Simulation summary

RbInS2 (I-42d, #122), at 3 GPa; PBEsol; computed smallest direct gap 1.828 eV
SiGe (Cm), at 1 GPa; PBEsol; computed smallest direct gap 0.881 eV